Simulation summary

| Formula | Symmetry | Functional | Energy above the convex hull [meV atom⁻¹] | Cohesive energy of the solid [eV/atom] | Mass density [g/cc] |
|---|---|---|---|---|---|
| trigonal Cs3La(AsO4)2 | P-3m1 | DFT (r2SCAN) | 0.0 | 4.66 | 4.79 |